DFT results

ZrSnS3Te (P3m1) by rVV10 => frequency of the lowest Γ-point optical mode (negative values denote imaginary frequencies) 22.84 1/cm